CH3CH2OH* → CH3CH2O* + H* on Mo(110) already carrying 2.9 × 10¹⁴ (CH3)3CN/cm² (1.75 nm² cell) was studied in optB88-vdW//rev-vdW-DF2 (remark: the same calculation in rev-vdW-DF2 missed its lab check on clean surfaces' barriers), where its activation energy from the adsorbed reactant equals 0.39 eV and its reverse barrier referenced to the products adsorbed separately equals 1.91 eV.

Within PBE0-D3(BJ) on r2SCAN+rVV10 geometries, the reaction Si-C + HCl → Si-Cl + H-C of one molecule with one Si-C bond in amorphous hydrogenated silicon carbide (a-SiC:H) containing 42 at.% hydrogen (Si40C44H60 model) (at one 1.92 Å bond picked as typical, with the attacked Si bonded to 4 C, and the leaving C to 2 H and 2 Si at angles of 103°, 109° and 120° to the bond) (remark: not checked against measurements; the glass is a bond-switching model) is found to have an energy of the unreacted molecule adjacent to the bond vs. the isolated molecule and guest-free glass of 2.15 eV.

interstitial H near the interface of Al2O3 on 4H-SiC(0001) (2.5 Å into the 4H-SiC from interface 2, the C face, (000-1), of 4H-SiC against Al2O3, bonded to 1 C + 1 Si at charge +1, bonded to 1 C at charge -1) was studied in HISS (remark: one site in one model; a metastable level in HSE06; the same calculation in HSE06 missed its lab check), where its trap energy E_T − E_V for the +1/0 transition, with E_V of 4H-SiC equals 2.33 eV and its trap energy E_T − E_V for the 0/-1 transition, with E_V of 4H-SiC equals 2.15 eV.

Within RPBE, interstitial C at the Σ11 (113)[1-10] symmetric tilt grain boundary in fluorite CoSi2 (1.07 solute atoms per nm²) (remark: not checked against measurements) is found to have a ΔE_seg, most stable site, referenced to the like site in bulk CoSi2 (negative for binding) of -0.92 eV.

the vapor-phase ligand metathesis of AlH2(C2H5) with SiH4 giving AlH3 and SiH3CH2CH3 was studied in CCSD(T)//ωB97X-D3(BJ) (remark: not checked against measurements), where its heat of reaction ΔH at 298 K equals -3.4 kJ/mol.

Within ωB97X-D3(BJ), the Si(OCH3)2(OH)2 + H2O → Si(OCH3)(OH)3 + CH3OH TS (protolysis, gas phase) (singlet path) is found to have a r(H–O) for the bond being formed of 1.13 Å and a MBO(H···O) for the bond being formed of 0.56.

Si on Hf's site next to interstitial O in HfO2 in Pca21 (charge -2, at a 3-fold site of O, C1 symmetry, local vibrational mode: the 3rd highest of 3 found about its light atoms) was studied in HSE06 at r2SCAN's lattice (remark: its lab check passed, but had no case like this; may lie within the host's longitudinal optical band), where its harmonic wavenumber equals 834 cm⁻¹.

Within LAK on r2SCAN geometries, a metal with a share of the trapped electrons at an O vacancy holding one H (charge -1; with two electrons trapped on metals) in amorphous InGaZnO4 (cooled at 270 K/ps) (remark: such values missed their lab check, which had only other elements; a learned potential made the glass; most sites may ionize in a larger cell; some sites aren't minima in HSE06; most sites include a lasting rearrangement of the glass; most sites are probably less stable than at charge +1) is found to have an unsigned ¹¹⁵In QCC (C_Q), avg. of the 7 sites with In–O CN of 5 of 273 MHz.

Within GGA-PBEsol, the solute Ga on the (111) surface of Cu in Fm-3m (unreconstructed, with the A step (close-packed, with a square microfacet), on the vicinal (557) surface with terraces 12.4 Å wide, one Ga per 7.6 Å of step, with Ga in place of a step-edge Cu atom) (remark: converged only to about 0.04 eV) is found to have a work function minus that of the bare surface of 0.05 eV.

e + FeF(CO)3 → F + Fe(CO)3+ + 2e (dissociative ionization, gas phase) was studied in CCSD(T)//ωB97X-D3(BJ) (remark: not checked against measurements; some of this molecule's thresholds have a large triples correction; a ground state's spin is unsure), where its thermodynamic threshold (T = 0 K) equals 11.62 eV.

IM2 (aqueous Si–O cleavage by OH⁻, SiF3-OSiH3 cluster model of SiO2) (6 further explicit waters, etchant at 1 mol/L, associative path; at this point: adduct) was studied in ωB97M-V/SMD//B3LYP-D4, where its Wiberg bond order between the central Si and the leaving O equals 0.53, its q_IAO(central Si) equals 1.93 e and its IAO-derived partial atomic charge on the O being displaced equals -1.01 e.

missing O atom with N added, near the boundary of amorphous HfO2 on amorphous In2O3 (2.0 Å into the amorphous HfO2 from interface 1) was studied in HISS (remark: one site in one model; a lower state of another sort isn't counted; a lower structure may be missing; not checked against measurements), where its binding energy with respect to atomic N (positive = exothermic binding) at E_F = E_C of amorphous In2O3 equals 3.43 eV.

An interstitial Mn atom in zinc telluride ZnTe was studied in HSE (remark: a lower state may be missing; the guest may have taken a host atom's site; this method missed its lab check), where its minimum stable charge state equals 0.00 e.

Within DFT-LDA, a bilayer of GaSe-type In2SSe (Se-In-In-S from the bottom) on GaSe-type In2SSe (S-In-In-Se from the bottom) sliding from AbbA BaaB to AbbA CbbC stacking (sites lettered from the bottom, anions in capitals) (remark: not checked against measurements) is found to have a fixed lattice constant (a = a_monolayer) of 3.877 Å, a sliding energy barrier out of the AbbA CbbC stacking of 18.10 meV per unit cell, a sliding barrier per area (out of AbbA CbbC stacking) of 1.390 meV/Å², a sliding energy barrier per cell from AbbA BaaB stacking of 17.36 meV per unit cell and a peak interlayer shear stress (out of AbbA CbbC stacking) of 342 MPa.

A pair made of an O vacancy and Mg replacing Zr in monoclinic ZrO2 (charge +1, spin 1/2, on the O site with 3 Zr at a mean 2.09 Å, about C1 symmetry, nucleus: Zr with 7 O at 2.04 to 2.28 Å, 4.64 Å from the atom with the most spin) was studied in DD-PBE0 on HSE06 geometries (remark: this charge is never the stable one; the isotropic part is numerically unsure by about 3 MHz; the isotropic part lacks core polarization), where its isotropic hyperfine parameter a for zirconium-91 equals -2.88 MHz.

the decomposition of Al(CH3)2Cl* to Al(CH3)Cl* + CH3* on CO-covered Al/Ni-terminated NiAl(110) at 8.5 CO/nm² (0.94 nm² cell) was studied in harmonic transition-state theory on optB88-vdW//rev-vdW-DF2 (remark: the same calculation in rev-vdW-DF2 missed its lab check on clean surfaces' barriers; the barrier may be too high, as the path starts above the reactants' lowest state; may be too fast, as any rise to the separated fragments isn't counted), where its lg(k_fwd/s⁻¹) at 200 °C equals 4.6, its lg(k_fwd/s⁻¹) at 300 °C equals 6.0 and its lg(k_fwd/s⁻¹) at 400 °C equals 6.9.

O interstitial at an a-type TED in SiC in P63mc, hexagonal (4H polytype, Burgers vector 1/3⟨11-20⟩, line along [0001], glide plane (1-100), lowest core structure found, one defect per 10.1 Å of line) was studied in r²SCAN, where its nearest-neighbour distance of O in the bulk, charge state 0 equals 1.41 Å, its Lowdin charge of O, bulk defect in charge state 0 equals -0.57 e and its bulk defect relaxation volume (q = 0) equals 10.3 Å^3.

the aqueous cleavage of the Si-P bond of SiH2(OH)-PH2 (a cluster model of phosphorus-doped silicon) by HF with H3O⁺ (3 further explicit waters, etchant at 1 mol/L, its parts already together, an alternative to the lowest path found, direct path with no adduct) was studied in ωB97M-V/C-PCM//B3LYP-D4 (remark: this method missed its lab check; rough, as a constrained structure stands in for a saddle), where its ΔG‡ at 25 °C (maximum rise in G from the reactants or any prior minimum) equals 76.3 kJ/mol.

one calcium atom on an unsupported 1T-phase HfSe2 monolayer with one selenium vacancy on the upper side was studied in r2SCAN+rVV10 (remark: not checked against measurements; may not be converged), where its out-of-plane diffusion barrier across the sheet from the top side, from the landing site equals 3.30 eV and its through-layer migration barrier for an atom landing on the lower face, relative to its landing site equals 2.99 eV.

Within RPBE-D3//r2SCAN+rVV10, SiH(NMe2)3 adsorbed on Si(100)-(2×1), with one F on each dimer atom (coverage 0.85 per nm², intact) (remark: not checked against measurements) is found to have an E_ad (negative values indicate attraction to the surface) of -0.43 eV.

Within r2SCAN ΔSCF on r2SCAN+rVV10 geometries, a surface Ga atom (bonded to 3 O, and to Cl of the adsorbate; 0.1 Å below the adsorbate-free surface's top heavy atom; Ga-O 1.81 to 1.87 Å, Ga-adsorbate Cl 2.31 Å) beside reacted SiMe3Cl (split into C3H9Si (on O) and Cl (on Ga)) on clean β-Ga2O3(010) slab (coverage 0.73 per nm²) (remark: its lab check passed, but had no case like this; the surface is metastable, as it has a lower form; its calibration, in a metal, may not carry over; other products may be lower) is found to have a Ga 2p3/2 binding energy (referenced to the vacuum level of the adsorbate-free surface, calibrated to one measured line) of 1124.00 eV.

A Ga atom (bonded to 4 O; 3.32 Å from the defect) at interstitial H (charge -1; as H on metal; nearest metals In at 1.8 Å, Zn at 2.7 Å, In at 2.9 Å, In at 3.3 Å and Ga at 3.3 Å) in amorphous phase of In-Ga-Zn-O with 10:1:1 cation stoichiometry was studied in LAK on r2SCAN geometries (remark: such values missed their lab check; a learned potential made the glass; the structure isn't a minimum in HSE06; usually not the lowest form at this charge), where its gallium-71 quadrupolar coupling C_Q equals 12.9 MHz.

an adlayer of CH3O on Al/Cu-terminated θ-CuAl2(101) (1.41 nm² cell) was studied in r2SCAN+rVV10//rev-vdW-DF2 (remark: not checked against measurements; the surface itself rearranges), where its ΔE_f per adsorbate at θ = 4.3 nm⁻² (ref. CH4(g), H2O(g), H2(g)) equals -0.25 eV, its ΔE_f per adsorbate at θ = 5.7 nm⁻² (ref. CH4(g), H2O(g), H2(g)) equals -0.17 eV and its ΔE_f per adsorbate at θ = 8.5 nm⁻² (ref. CH4(g), H2O(g), H2(g)) equals -0.06 eV.

Within DD-r2SCAN, a pair made of a Si vacancy and C replacing Si in alpha-quartz SiO2 in P3221, trigonal (in its lowest form at each charge) (remark: depends on the cell's size; not checked against measurements) is found to have an algebraically smallest eigenvalue of P_ij, the elastic dipole tensor, in the 0 charge state (positive if the crystal expands) of -31.3 eV, a P_2 (q = 0), elastic dipole tensor eigenvalue with P_1 ≤ P_2 ≤ P_3 (positive for expansion) of -8.8 eV and a largest principal value of the elastic dipole tensor in charge state 0 (positive for lattice expansion) of 15.4 eV.

The removal of one surface atom as GeH4(g) on germanium (111) surface, fully hydrogen-terminated with one H per top Ge atom, after adsorbing 4.8 H per nm² (1.25 nm² cell) was studied in RPBE//r2SCAN+rVV10 (remark: not checked against measurements; a rebuilt layer, which a real surface needn't reach; an upper bound), where its energy required for removal at the least strongly held site found, any ligands being taken from the surface equals 0.72 eV.

Within rev-vdW-DF2 on r2SCAN+rVV10 geometries, the reaction Si-C + HBr → Si-Br + H-C of one molecule with one Si-C bond in bridged organosilica glass (SiCOH) with 25% CH2 and 75% O bridges (simulated as Si32C16O48H32) (at one 1.85 Å bond picked as typical, with the attacked Si bonded to 2 O and 2 C, and the leaving C to 2 H and 2 Si at angles of 110°, 110° and 111° to the bond) (remark: barely checked against measurements; the glass is a bond-switching model; probably about 0.2 eV too low, to judge by coupled cluster on molecules) is found to have a transition state energy E_TS (referenced to the free gas and pristine glass) of 1.43 eV and an E_TS − E(lowest state of the molecule beside the bond) of 1.96 eV.

Within RPBE on r2SCAN+rVV10 geometries, a polar Pca2_1 ZrO2(111) slab between the (0001) faces of two ruthenium electrodes shorted together (6 cation planes thick, hcp Ru strained to fit the film, abrupt single-domain model, polarization counted from cubic fluorite, with 1 O removed for each outermost cation at its top interface) (remark: not checked against measurements) is found to have an average electron barrier of the two contacts, poled up minus poled down of -0.22 eV and a ΔE (P_up state minus P_down state) of 0.22 J m-2.

Mo substituting for Si at the (101) twin boundary in MnP-type NiSi (one solute atom per 1.01 nm²) was studied in r²SCAN (remark: not checked against measurements), where its solute binding energy at the most stable site relative to a substitutional site in bulk NiSi, negative if bound equals -1.24 eV.

Within LAK on r2SCAN geometries, an O atom (bonded to 1 In, 2 Ga and 1 Zn; 3.22 Å from the defect) at interstitial H (charge +1; as a hydroxyl; nearest metals Ga at 2.4 Å, In at 2.7 Å, Ga at 3.0 Å, Zn at 3.1 Å and Ga at 3.4 Å) in amorphous phase of In-Ga-Zn-O with 1:4:1 cation stoichiometry (remark: such values missed their lab check; a learned potential made the glass) is found to have an electric quadrupole coupling constant C_Q of the O-17 nucleus of -1.51 MHz.

Within LC-ωPBE, a Si₂Ge-back-bonded Ge dangling bond near the interface of SiO2 with strain-free Si0.5Ge0.5(001) (0.5 Å into the Si0.5Ge0.5 from interface 2, total charge 0, reaction: Ge• + H2O → Ge-OH + H) (remark: one path at one site in one model; the released atom ends up bonded, not free; not checked against measurements) is found to have an initial-state energy relative to the isolated neutral dangling bond and gas-phase H2O of 0.04 eV, an apparent activation energy relative to the separated neutral dangling bond and gas-phase H2O of 1.36 eV and an E_FS − E(DB⁰) − E(H2O, gas) of 0.20 eV.

Within GGA-PBEsol, Al on Zr's site in a stack of amorphous ZrO2 between TiN(001) electrodes with 5.2 more O per nm² (2.5 Å from the electrode's outer plane at interface 1, at a site bonded to 1 N + 6 O, 8.6×10¹³ per cm²) (remark: one site in one model; includes a wider rearrangement of the stack; not checked against measurements) is found to have a formation energy at the Fermi level of the electrode, with fcc Al and hcp Zr as reservoirs of 2.37 eV.

Within HSE, a pair made of Y replacing Zr and N replacing O in ordered Hf0.5Zr0.5O2 in Pc, monoclinic (an ordered alloy, in its lowest form at each charge) (remark: not checked against measurements) is found to have a relaxation volume at charge +1, Fermi level at the top of the valence band of 11.4 Å^3 and a relaxation volume ΔV_rel of the +1 charge state, Fermi energy at the conduction band edge of 13.2 Å^3.